{"compound": "Ga₃AlInSb₅", "space_group": "Pm", "system": "uniaxial strain ∥ [001]: +1%", "method": "LDA", "computed Eg [eV]": 0.00}
{"compound": "VTi₃Si₂Ge₂", "space_group": "Pmmm", "system": "at a pressure of 12 GPa", "method": "PBE", "computed Eg [eV]": 0.00}
{"compound": "Al₂SbAs", "space_group": "R3m", "method": "PBEsol", "computed Eg [eV]": 0.47}
{"compound": "HfGe₂SiO₈", "space_group": "Pmmm", "method": "HSE06@PBE", "computed Eg [eV]": 3.46}
{"compound": "ZnSiN₂", "space_group": "R3m", "method": "PBEsol", "computed Eg [eV]": 0.60}
{"compound": "SnS₂", "space_group": "P6₂22", "experiment": "SnS2 (P-3m1): band gap 2.1 eV (n-type)", "method": "PBEsol", "computed Eg [eV]": 0.95}
{"compound": "Zr₅SiN₈", "space_group": "I4̄", "method": "PBE0@PBE", "computed Eg [eV]": 3.23}
{"compound": "calcite-type GaBO₃", "system": "uniaxial strain ∥ [11̄00]: -1.5%, transverse dimensions constant", "method": "HSE06@PBE", "computed Eg [eV]": 6.24}
{"compound": "Sb₂Se₂Te", "system": "freestanding sheet", "method": "HSE06@PBE", "computed Eg [eV]": 1.10}
{"compound": "Sc2GaAlO6", "space_group": "Cm", "system": "-3% uniaxial strain along [010], other dimensions held", "method": "PBEsol", "computed Eg [eV]": 2.92}
{"compound": "Ga3AlPAs3", "space_group": "Amm2", "method": "HSE06@PBE", "computed Eg [eV]": 1.43}
{"compound": "matlockite-type SrFCl", "space_group": "P4/nmm", "method": "HSE06@PBE", "computed Eg [eV]": 7.33}
{"compound": "Al₅Cu", "space_group": "Pmmn", "system": "at a pressure of 1.5 GPa", "method": "LDA", "computed Eg [eV]": 0.00}
{"compound": "MgS", "space_group": "P6₃mc", "method": "HSE06@PBE", "computed Eg [eV]": 4.49}
{"compound": "SnMgS2", "space_group": "P4mm", "method": "HSE06@PBE", "computed Eg [eV]": 1.30}
{"compound": "Al8Te4Se3S", "space_group": "P3m1", "system": "-3.6% biaxial strain in the (0001) plane", "method": "HSE06@PBE", "computed Eg [eV]": 1.19}
{"compound": "SnZrS₂Se₂", "space_group": "P3m1", "method": "PBE0", "computed Eg [eV]": 1.81}
{"compound": "V6GeGa", "space_group": "Pm-3", "method": "LAK", "computed Eg [eV]": 0.00}
{"compound": "GaCdPtLi", "space_group": "F4̄3m", "method": "LDA", "computed Eg [eV]": 0.00}
{"compound": "AlN", "space_group": "P63/mmc", "system": "started as NiAs type", "experiment": "AlN (wurtzite, P63mc): band gap 6.2 eV (300 K, direct)", "method": "GW (G₀W₀@PBE)", "computed Eg [eV]": 6.26}
{"compound": "CdBe4Se5", "space_group": "I-4m2", "method": "HSE06", "computed Eg [eV]": 3.25}
{"compound": "TaAlZn₂O₆", "space_group": "Fm3̄m", "method": "PBEsol", "computed Eg [eV]": 0.00}
{"compound": "AgIn", "space_group": "P4/mmm", "system": "+1% biaxial strain in the (100) plane, other dimensions held", "method": "PBE", "computed Eg [eV]": 0.00}
{"compound": "AlGaIn₂O₆", "space_group": "P6̄m2", "system": "+1% biaxial strain parallel to (0001)", "method": "HSE06@PBE", "computed Eg [eV]": 3.36}
{"compound": "GaSbSe2Te", "space_group": "R3m", "method": "r2SCAN+rVV10", "remark": "doubtful: so small a gap may close between the k-points", "computed Eg [eV]": 0.02}
{"compound": "AlB₃P₄", "space_group": "P4̄3m", "system": "uniaxial strain ∥ [111]: +4.5%", "method": "HSE06", "computed Eg [eV]": 1.29}
{"compound": "Ta3NbO10", "space_group": "Amm2", "system": "-3.6% biaxial strain in the (001) plane", "method": "PBEsol", "computed Eg [eV]": 2.96}
{"compound": "SnHf₃S₈", "system": "freestanding sheet", "method": "HSEsol", "computed Eg [eV]": 0.84}
{"compound": "SnSi₃Ge₄", "space_group": "Amm2", "system": "-3% biaxial strain parallel to (010)", "method": "rSCAN", "computed Eg [eV]": 0.00}
{"compound": "Ti₂BiLiO₆", "space_group": "R3", "system": "+3% biaxial (0001) strain at constant perpendicular cell length", "method": "PBEsol", "computed Eg [eV]": 2.79}
{"compound": "Ni₂GeSi", "space_group": "Pmm2", "system": "uniaxial strain ∥ [001]: +2.4%", "method": "PBE", "computed Eg [eV]": 0.00}
{"compound": "TiCoLa₂O₆", "space_group": "P4/mmm", "method": "RPBE", "computed Eg [eV]": 0.00}